According to DFT-r2SCAN, AgLi₂MnO₃ (space group P4₂/mnm, #136) has a total magnetic moment per atom of 0.51 Bohr magnetons per atom.
At the r2SCAN+D3(BJ) level, O₅Ta₂ (space group Pmmn, #59) (-1% isotropic strain within the (100) plane) (remark: doubtful: the cell's symmetry or starting geometry may have kept it from a lower structure) shows an average electron effective mass of 0.44 mₑ.
At the DFT-PBEsol level, AlBi₂Tl (space group P4/mmm, #123) shows a density of 9.882 g cm⁻³, an average nearest-neighbor distance ⟨d_NN⟩ of 3.218 Å, a lattice parameter a of 3.542 Å, a unit-cell edge length c of 8.695 Å and a ⟨d_NN⟩ (Al site, 10-fold coordination) of 3.197 Å.
At the optB88-vdW level, Ge₇Sn₃ (space group Cm, #8) shows a formation enthalpy of 0.05 eV per atom.
According to DFT-PBEsol, layered LiNiO₂ (space group R3̄m, #166) (-1.6% isotropic strain within the (0001) plane) has an electronic DOS in a window of about ±0.2 eV centered on the Fermi energy of 0.590 states/eV per atom, a Fermi velocity averaged over the Fermi surface of 1.723 10⁵ m/s, a spin polarization P close to the Fermi level of 99.91 %, a highest spin magnetic moment among all atomic sites of 0.735 μ_B, an E_strain of 4.901 meV/atom and an average of the two in-plane principal stresses (tension taken as positive) of -5.702 GPa.
At the r2SCAN+rVV10 level, O₄Sn₃Zn (space group P4mm, #99) (remark: doubtful) shows an average electron effective mass of 0.52 mₑ.
At the PW91 level, HfTi5C3N3 (space group Pm) (+3% shear strain between [001] and [010]) shows an electronic DOS in a window of about ±0.4 eV centered on the Fermi energy of 0.323 states/eV per atom.
According to PW91, alpha-Ge₂Mo (remark: doubtful: it includes the strain energy of another functional's geometry) has a formation enthalpy of -0.15 eV per atom.
According to LDA (VWN), NbS₂Se₂V (space group P3m1, #156) (at 1.5 gigapascals) has an electronic DOS in a window of about ±0.2 eV centered on the Fermi energy of 0.818 states/eV per atom, a spin polarization P close to the Fermi level of -4.38 % and a highest spin magnetic moment among all atomic sites of 0.476 μ_B.
According to DFT-PBEsol, La2YScO6 (space group P4/mmm) (at 3 GPa) has a V/N of 14.1 Å³/atom.
At the DFT (LDA) level, 8H-SZn (space group P6₃mc, #186) (-1.5% equibiaxial strain in (101̄0), other strain components zero) shows a hole effective mass (harmonic mean over directions) of 0.375 mₑ. When unstrained SZn (phase not stated) is measured, the hole mass is 0.57 m_e (average weighted mass).
At the GW (G₀W₀@PBE) level, ZnF2 (space group Fm-3m) shows a calculated band gap of 5.78 eV. As measured, ZnF2 (P42/mnm) has a band gap of 7.0 eV.
According to SevenNet-l3i5 (machine-learned potential), InMn₂Sb (space group P6̄m2, #187) has a single-crystal elastic constant C44 of 13.77 GPa.
According to PET-OMat-S (machine-learned potential), CdTe (space group P63/mmc) has a formation enthalpy of -0.25 eV per atom. Measurements on CdTe (F-43m) find a formation enthalpy of -24.3 kcal/mol, or -0.5269 eV/atom (298 K).
At the DFT-PBEsol level, AuPd2 (space group P-3m1) shows a lowest optical phonon frequency at Γ (imaginary shown as negative) of 69.82 cm^-1.
At the GW (G₀W₀@PBE) level, HfS₃Sr (space group P3m1, #156) shows a calculated smallest direct gap of 2.692 eV.